First-principles data

At the r2SCAN meta-GGA level, the (10-1) KCrP2S7 surface (C2) (top layer S, then S, P, S, KCrS3, S and P) shows a local moment on the chromium atoms nearest the surface of 2.67 Bohr magnetons. According to r2SCAN meta-GGA, the (101) CaFe2P2 surface (I4/mmm) (top layer P, then Fe) has a local moment on the iron atoms nearest the surface of 2.54 Bohr magnetons. According to r²SCAN+U+rVV10, the (010) surface of MnInF3 (P-1) (ending in 2 F over Mn) has a local moment on the manganese atoms nearest the surface of 4.11 Bohr magnetons. At the r2SCAN meta-GGA level, the (110) Y2Co2In surface (Cmmm) (top layer Y, then Co) shows a local moment on the cobalt atoms nearest the surface of 1.73 Bohr magnetons. According to r2SCAN meta-GGA, the (001) VNiP surface (Pnma) (top layer V, then P) has a local moment on the vanadium atoms nearest the surface of 1.64 Bohr magnetons. At the r²SCAN+U level, the (110) NaGe2VO6 surface (C2/c) (top layer O, then VO) shows a local moment on the vanadium atoms nearest the surface of 1.45 Bohr magnetons. According to r2SCAN meta-GGA, the (0001) α-yttrium surface (top layer Y, then Y) has a local moment on the yttrium atoms nearest the surface of 0.18 Bohr magnetons. According to r2SCAN meta-GGA, the (10-1) surface of CuGeF6 (P-1) (ending in F over 2 F) has a local moment on the copper atoms nearest the surface of 0.79 Bohr magnetons. According to r2SCAN meta-GGA, the (110) CrAu4 surface (I4/m) (top layer Au, then Au and Cr) has a local moment on the chromium atoms nearest the surface of 3.75 Bohr magnetons. At the r2SCAN meta-GGA level, the (110) Ni5Pt3 surface (Cmmm) (top layer half a plane of Ni, then NiPt) shows a local moment on the nickel atoms nearest the surface of 1.04 Bohr magnetons and a local moment on the platinum atoms nearest the surface of 0.36 Bohr magnetons. According to r²SCAN+U, the (010) K2Ni(SO4)2·6H2O surface (P21/c) (top layer O, then H) has a local moment on the nickel atoms nearest the surface of 1.73 Bohr magnetons. At the r2SCAN meta-GGA level, the (101) rubidium ruthenate surface (Pnma) (top layer half a plane of O, then half a plane of O and RuO2) shows a local moment on the ruthenium atoms nearest the surface of 0.79 Bohr magnetons. At the r²SCAN+U level, the (010) surface of NiWO4 (P2/c) (ending in 2 O over Ni) shows a local moment on the nickel atoms nearest the surface of 1.65 Bohr magnetons. According to r2SCAN meta-GGA, the (001) MnCoP surface (Pnma) (top layer Mn, then P) has a local moment on the manganese atoms nearest the surface of 3.84 Bohr magnetons. According to r2SCAN meta-GGA, the (100) UTeS surface (Pnma) (top layer U, then S) has a local moment on the uranium atoms nearest the surface of 1.96 Bohr magnetons. At the r2SCAN meta-GGA level, the (10-11) Zr2V3Ru surface (P63/mmc) (top layer half a plane of Ru, then ZrV) shows a local moment on the vanadium atoms nearest the surface of 2.16 Bohr magnetons.